Simulation summary

Within r2SCAN+rVV10, TcOCl2 (space group Immm, no. 71) is found to have a field gradient Vzz (Tc) of -18.5 ×10²¹ V/m², a field gradient's asymmetry (Tc) of 0.04, a quadrupole coupling size (Tc) of 57.6 MHz, a highest NQR line (Tc) of 9.60 MHz, a field gradient Vzz (Cl) of -16.5 ×10²¹ V/m² and a field gradient's asymmetry (Cl) of 0.14.
Within DFT (r2SCAN), La3Rh7Au2 (space group R-3m) is found to have a plasma frequency of 2.88 eV, a rms Fermi velocity of 3.11 ×10⁵ m/s, a resistivity times mean free path of 19.8 ×10⁻¹⁶ Ω m², a lowest plasma frequency of 2.03 eV, a highest plasma frequency of 3.22 eV and a resistivity times mean free path along best axis of 16.0 ×10⁻¹⁶ Ω m².
CuAl (space group P213, no. 198) was studied in DFT (r2SCAN), where its interband ε2 (3 eV) equals 13 and its interband ε2 (5 eV) equals 5.2.
Within r2SCAN+rVV10, Ba4PI3 (space group Cmmm) is found to have a states at the Fermi level per eV per atom of its element (Ba 5d) of 0.72, a states at the Fermi level per eV per atom of its element (P 3p) of 0.040 and a states at the Fermi level per eV per atom of its element (I 5p) of 0.033.
Within DFT (r2SCAN), MnAu2Zn8 (space group Immm) is found to have a plasma frequency of 6.01 eV, a rms Fermi velocity of 8.62 ×10⁵ m/s, a resistivity times mean free path of 13.2 ×10⁻¹⁶ Ω m², a lowest plasma frequency of 5.03 eV, a highest plasma frequency of 7.07 eV and a resistivity times mean free path along best axis of 9.83 ×10⁻¹⁶ Ω m².
Within hybrid DFT (HSE06), FrNiI3 (space group P63/mmc) is found to have a theoretical band gap of 2.63 eV.
CaYMgZn (space group F-43m, no. 216) was studied in DFT (r2SCAN), where its permittivity at 633 nm (ε1) equals -1.2 and its permittivity at 633 nm (ε2) equals 11.
Ta3CrAl2C (space group Fd-3m) was studied in DFT (r2SCAN), where its mean Bader charge (Ta) equals 0.84 e, its mean Bader charge (Cr) equals -1.17 e, its mean Bader charge (Al) equals 0.35 e and its mean Bader charge (C) equals -2.06 e.
Within DFT (r2SCAN), PdAuAl2 (space group P4/mmm, no. 123) is found to have a mean Bader basin volume (Pd) of 22.0 Å³, a mean Bader basin volume (Au) of 24.5 Å³ and a mean Bader basin volume (Al) of 6.9 Å³.
Within DFT (r2SCAN), ScZr4N4 (space group I4/m, no. 87) is found to have an interband ε2 (0.5 eV) of 63, an interband ε2 (0.75 eV) of 45, an interband ε2 (1 eV) of 38, an interband ε2 (1.25 eV) of 27, an interband ε2 (1.5 eV) of 25 and an interband ε2 (2 eV) of 20.
Zr5Pb3Ge (space group P63/mcm, no. 193) was studied in DFT (r2SCAN), where its nearest neighbours (Zr–Ge) equals 2.73 Å, its nearest neighbours (Zr–Zr) equals 2.98 Å and its nearest neighbours (Zr–Pb) equals 3.05 Å.
Within r2SCAN+rVV10, Na2Ag2ThTe4 (space group C2/m) is found to have an electron density of states mass of 0.65 m_e, an effective density of conduction states at 300 K of 1.3e+19 per cm³, a distance to the next conduction band of 0.93 eV, a hole mass of 0.51 m_e, a hole density of states mass of 0.86 m_e and an effective density of valence states at 300 K of 2e+19 per cm³.
Within hybrid DFT (HSE06), AgPaV2O8 (space group P-3m1, no. 164) is found to have a theoretical least direct gap of 4.08 eV, a theoretical band gap with spin-orbit coupling of 3.93 eV and a theoretical least direct gap with spin-orbit coupling of 3.95 eV.
TlHg2InBr4 (space group P1) was studied in r2SCAN+rVV10, where its mean Bader basin volume (Tl) equals 31.7 Å³, its mean Bader basin volume (Hg) equals 36.1 Å³, its mean Bader basin volume (In) equals 18.1 Å³ and its mean Bader basin volume (Br) equals 36.3 Å³.
Rb2Pt(H2O2)(CN)4 (space group C2/c, no. 15) was studied in DFT (r2SCAN), where its mean Bader basin volume (Rb) equals 28.5 Å³, its mean Bader basin volume (Pt) equals 19.1 Å³, its mean Bader basin volume (C) equals 11.0 Å³, its mean Bader basin volume (O) equals 16.1 Å³, its mean Bader basin volume (N) equals 23.1 Å³ and its mean Bader basin volume (H) equals 1.8 Å³.
Within DFT (r2SCAN), ZrV6Ge6 (space group P6/mmm, no. 191) is found to have an elastic constant (C11) of 316 GPa, an elastic constant (C12) of 89.0 GPa, an elastic constant (C13) of 81.3 GPa, an elastic constant (C33) of 326 GPa and an elastic constant (C44) of 115 GPa.
Within DFT (r2SCAN), LaAlSn (space group I41md, no. 109) is found to have a quadrupole coupling size (Al) of 2.35 MHz, a highest NQR line (Al) of 0.699 MHz, a field gradient Vzz (Sn) of -5.35 ×10²¹ V/m² and a field gradient's asymmetry (Sn) of 0.16.
SnRuSbO6 (space group P42nm) was studied in DFT (r2SCAN), where its bulk modulus equals 223 GPa.
Within r2SCAN+U, HoCrTeO6 (space group P-31c) is found to have a distance to the next valence band of its spin of 0.00 eV.
BaLaSb2Se6 (space group P21/c, no. 14) was studied in r2SCAN+rVV10, where its hole mass (at 32° from [10−1]) equals 0.42 m_e, its hole mass (at 29° from [101]) equals 1.7 m_e and its hole mass (along b) equals 4.9 m_e.
Within r2SCAN+rVV10 shifted to the HSE06 gap, CsRbPb2As2 (space group P3m1) is found to have a theoretical onset above band gap of 0.17 eV, an onset of direct absorption at 10 per μm of 1.65 eV, a direct absorption at 589 nm of 23 per μm and an efficiency of an ideal solar cell 0.5 μm thick by direct absorption of 19.6 %.
Within DFT (r2SCAN), Y3ZrFe8 (space group R3m) is found to have a site moments (Zr) of -1.01 μB.
Within DFT (r2SCAN), VCrC (space group Fdd2, no. 43) is found to have a resistivity times mean free path along worst axis of 17.4 ×10⁻¹⁶ Ω m².
Within r2SCAN + SOC, TeSe5 (space group C2, no. 5) is found to have a r2SCAN gap with the coupling of 0.87 eV.
Ta2NbTe2Se4 (space group P3m1, no. 156) was studied in r2SCAN+rVV10, where its sizes of spin moments (with spin-orbit coupling, Ta) equals 0.35 μB and its sizes of spin moments (with spin-orbit coupling, Nb) equals 0.50 μB.
Within DFT (r2SCAN), YAu2O4 (space group C2/c, no. 15) is found to have a nearest neighbours (Au–O) of 2.01 Å and a nearest neighbours (Y–O) of 2.36 Å.
Mg3Ag2Bi (space group P4/mmm, no. 123) was studied in DFT (r2SCAN), where its resistivity times mean free path along worst axis equals 16.6 ×10⁻¹⁶ Ω m².
MgPd8 (space group I4/mmm, no. 139) was studied in DFT (r2SCAN), where its bulk modulus equals 168 GPa.
Within DFT (r2SCAN), ordered Ba0.25Sr0.5Ca0.25In (space group R-3m, no. 166) is found to have a reflectance (450 nm) of 61 %, a reflectance (550 nm) of 61 %, a reflectance (633 nm) of 65 % and a reflectance (650 nm) of 66 %.
Within DFT (r2SCAN), Ba5Sr (space group Cmmm, no. 65) is found to have a formation energy of -0.02 eV per atom.
Sc4SnSbN (space group Cmcm, no. 63) was studied in DFT (r2SCAN), where its elastic constant (C11) equals 187 GPa, its elastic constant (C12) equals 45.9 GPa, its elastic constant (C13) equals 42.2 GPa, its elastic constant (C22) equals 183 GPa, its elastic constant (C23) equals 46.0 GPa and its elastic constant (C33) equals 186 GPa.
K6H2ICl3 (space group C2/m) was studied in r2SCAN+rVV10 shifted to the HSE06 gap, where its onset of direct absorption at 1 per μm equals 5.04 eV, its theoretical onset above band gap equals 0.35 eV, its onset of direct absorption at 10 per μm equals 5.13 eV, its direct absorption at 589 nm equals 0.00 per μm and its efficiency of an ideal solar cell 0.5 μm thick by direct absorption equals 0.0 %.